Crystal & Space group & Case & Method & Remark & Result \\
\hline
K2PbCl4 & C2/m & - & r2SCAN & - & bulk modulus B 17 GPa \\
trigonal ordered TaW4.5Mo0.5 & P-3m1, #164 & - & PBEsol & - & density of states within about 0.4 eV of the Fermi energy 0.394 states/eV per atom \\
CuCd2GaS4 & Pmn21 & - & r2SCAN & - & crystallographic density D_x 4.620 g/cc; mean nearest-neighbour distance 2.355 Å; unit-cell parameter a 7.829 Å; lattice parameter b 6.880 Å; unit-cell edge length c 6.491 Å; S-site bond length averaged over the 4 nearest neighbours 2.427 Å \\
trigonal Ca2 F2 Te1 & P-3m1, #164 & - & LDA & doubtful & hole conductivity effective mass (directional harmonic mean) 0.549 m_0 \\
monoclinic Se3 Ta2 & P21/m, #11 & -1.5% (001) biaxial strain & r2SCAN & - & longest Se–neighbour distance in the first coordination sphere 2.988 Å; out-of-plane strain normal to (001) 1.063 % \\
cubic Co2 Mg1 Ta1 & Fm-3m, #225 & - & N12 & - & reflectivity R(λ = 589 nm) 57.51 %; real refractive index (589 nm) 4.208; absorption index k at 589 nm 3.534; real refractive index (193 nm) 1.128; absorption index k at 193 nm 1.768 \\
rhombohedral In7 N1 Sb6 & R3m, #160 & - & PBEsol & - & average volume per atom 31.8 Å³/atom \\
orthorhombic Ba1 Fe1 O5 Sr2 & Immm, #71 & ferromagnetic (001) planes stacked antiferromagnetically & WC & doubtful: it includes the strain energy of another functional's geometry & E − E_FM (reference started ferromagnetic) 5.33 meV per Fe atom \\
Cd2Hg4Se3S3 & P1 & - & HSE06 & - & computed electronic band gap 0.65 eV \\
tetragonal Ni5 Os4 & I4/mmm, #139 & - & r2SCAN & - & crystallographic density D_x 15.97 g/cc; mean nearest-neighbour distance 2.553 Å; unit-cell parameter a 7.692 Å; unit-cell edge length c 3.705 Å; Ni-site bond length averaged over the 12 nearest neighbours 2.579 Å \\
tetragonal Cr1 Fe1 Ni6 & P4/mmm, #123 & - & PBEsol+DMFT & - & largest lasting magnetic moment of any d shell in the paramagnetic regime 2.553 μB; maximum instantaneous local moment of a d shell 2.825 μB \\
triclinic Ag3 Cd2 Cu1 Ge2 S2 Te6 & P1, #1 & at 2 GPa & HSE06 & - & computed min. direct gap 0.830 eV \\
monoclinic Ir2 Mn1 Pr2 & C2/m, #12 & - & PBEsol & - & density of states within about 0.4 eV of the Fermi energy 2.924 states/eV per atom; spin polarization near the Fermi level 73.43 %; maximum local spin moment 3.131 μB \\
tetragonal Cr4 Nb5 & I4/mmm, #139 & - & PBEsol & - & computed electronic band gap 0.00 eV \\
monoclinic Be1 Se1 Te2 Zn2 & Cm, #8 & - & r2SCAN & - & VRH shear modulus G 30.11 GPa; isotropic Young's modulus in the Voigt–Reuss–Hill (VRH) scheme 76.75 GPa; ν (Hill average) 0.275; longitudinal wave speed c_L in a polycrystal 4.269 km/s; v_t (polycrystal) 2.380 km/s \\
monoclinic S4 Se2 Sn2 V1 & C2/m, #12 & fixed TaSn2S4Se2 cell & PBEsol+DMFT & - & largest lasting magnetic moment of any d shell in the paramagnetic regime 1.196 μB; maximum instantaneous local moment of a d shell 2.004 μB; quasi-particle mass in units of the bare band mass 1.996 \\
orthorhombic Fe5 Mn1 Pd2 & Pmmm, #47 & - & vdW-DF2 & - & average volume per atom 14.2 Å³/atom \\
orthorhombic Al1 Ga1 S2 Se1 & Cmc21, #36 & -0.8% (010) biaxial strain & HSE06+D3 & - & average volume per atom 20.7 Å³/atom \\
monoclinic ordered Cd0.75Hg0.25S0.5Te0.5 & Pm, #6 & - & rSCAN & doubtful: it includes the strain energy of another functional's geometry & enthalpy of formation -0.51 eV/atom \\
monoclinic Br5 I1 Mg2 Mn1 & Cm, #8 & ferromagnetic (010) planes stacked antiferromagnetically & HSE06 & - & maximum local spin moment 4.554 μB \\
cubic C6 Cs2 Li1 N6 Ru1 & Fm-3m, #225 & - & SCAN+rVV10 & doubtful: it includes the strain energy of another functional's geometry & enthalpy of formation -0.24 eV/atom \\
tetragonal Au1 K5 O2 Se1 & P4/mmm, #123 & - & SCAN+rVV10 & doubtful & hole conductivity effective mass (directional harmonic mean) 2.171 m_0 \\
tetragonal Co1 Ni4 & I4/mmm, #139 & - & SevenNet-l3i5 (machine-learned potential) & - & VRH shear modulus G 96.11 GPa; isotropic Young's modulus in the Voigt–Reuss–Hill (VRH) scheme 251.7 GPa; C11 384.5 GPa; C12 91.03 GPa; C13 181.3 GPa; C33 307.7 GPa \\
trigonal C8 Hf1 Si3 W4 & P3m1, #156 & -1.5% (0001) biaxial strain & SevenNet-0 (machine-learned potential) & - & average volume per atom 12.3 Å³/atom \\
rhombohedral N1 O1 Zr6 & R-3, #148 & - & vdW-DF-cx & doubtful: it includes the strain energy of another functional's geometry & enthalpy of formation -1.35 eV/atom \\
monoclinic In1 Se1 & C2/m, #12 & ε_[100] = +1%, uniaxial & HSE06+D3 & - & average volume per atom 27.9 Å³/atom \\
Hf3Pd2Al3 & P-62m & - & PET-MAD-S 1.6 (machine-learned potential) & - & average volume per atom 18.2 Å³/atom \\
Fe3Co & P2/m & - & PET-OMat-S (machine-learned potential) & - & average volume per atom 11.5 Å³/atom \\
C2H6Zn & P21/c & at 4 GPa & r2SCAN+D4 & - & average volume per atom 7.5 Å³/atom \\
hexagonal Co4 Fe1 Ni1 & P6/mmm, #191 & fixed FeCo4Pt cell & HSE06 & - & density of states within about 0.2 eV of the Fermi energy 0.397 states/eV per atom; spin polarization near the Fermi level -50.63 %; maximum local spin moment 3.289 μB \\
hexagonal ordered MgW0.5Mo0.5N2 & P-6m2, #187 & - & r2SCAN & - & average volume per atom 9.7 Å³/atom \\
orthorhombic Co2 Mn1 Zn3 & Cmmm, #65 & +0.5% (001) biaxial strain & PBEsol & - & longest Co–neighbour distance in the first coordination sphere 2.578 Å; out-of-plane strain normal to (001) -0.709 % \\